DFT-PBEsol gives the (110) surface of RuCoAl2 (P4/mmm) (6.2 Å film) a mean distance to the nearest neighbour of 2.484 Å, a distance between the film's outermost nuclei of 4.171 Å and a shortest distance between two atoms of 2.419 Å.